Computed values

Compound, Case, Theory, Remark, Arrhenius activation energy of desorption of the gaseous product (250 °C) [eV], Log10 of the rate constant of desorption of the gaseous product in s⁻¹ (250 °C)
OH-terminated amorphous SiO2 (4.1 OH nm⁻²), "reaction C10H23Si* + H2 → C10H24Si + H* at a full inhibitor layer of (dimethylamino)dimethyl(octyl)silane (bound by SiMe2(nOct)(NMe2) + H* → SiC10H23* + C2H7N; 2.8 per nm²), cell footprint 1.45 nm², gas pressure set to 10 Pa", transition-state theory on ωB97M-V//r2SCAN+rVV10, r2SCAN+rVV10 missed its lab check on layers' densities and losses; one patch of a glass that a learned potential made; the reference surface relaxed to a lower form; the slab has a lower form, 1.09, 8.8